DFT results

[a fit to the RPA's screening (on r2SCAN's bands)] chalcopyrite LiGaTe2 [I-42d]: inverse range of the dielectric screening = 1.12 Å⁻¹
[a fit to the RPA's screening (on r2SCAN's bands)] cubic GeTe [Fm-3m]: inverse range of the dielectric screening = 1.29 Å⁻¹
[a fit to the RPA's screening (on r2SCAN's bands)] Ge2S2Se [Cc]: inverse range of the dielectric screening = 1.14 Å⁻¹
[a fit to the RPA's screening (on r2SCAN's bands)] stannite copper cadmium germanium sulfide: inverse range of the dielectric screening = 1.27 Å⁻¹
[a fit to the RPA's screening (on r2SCAN's bands)] Mg3SSe2 [Cc]: inverse range of the dielectric screening = 1.16 Å⁻¹
[a fit to the RPA's screening (on r2SCAN's bands)] chalcopyrite-ordered GaSb0.5As0.5: inverse range of the dielectric screening = 1.18 Å⁻¹
[a fit to the RPA's screening (on r2SCAN's bands)] BeS4Zn3 [R3m]: inverse range of the dielectric screening = 1.30 Å⁻¹
[a fit to the RPA's screening (on r2SCAN's bands)] thorium silicate [I41/amd]: inverse range of the dielectric screening = 1.40 Å⁻¹
[a fit to the RPA's screening (on r2SCAN's bands)] MgAl2GeN4 [Pmn21]: inverse range of the dielectric screening = 1.38 Å⁻¹
[a fit to the RPA's screening (on r2SCAN's bands)] YSbO4 [P21/c]: inverse range of the dielectric screening = 1.43 Å⁻¹
[a fit to the RPA's screening (on r2SCAN's bands)] ordered Mg0.125Zn0.875O [P3m1]: inverse range of the dielectric screening = 1.37 Å⁻¹
[a fit to the RPA's screening (on r2SCAN's bands)] ordered Mg0.75Zn0.25O [Pm-3m]: inverse range of the dielectric screening = 1.46 Å⁻¹